DFT results

Crystal; Space group; System; Theory; Calculated bandgap energy [eV]
Cs2LiInCl6; P-3m1; +1.5% uniaxial strain along [1-100], other dimensions held; HSE; 5.09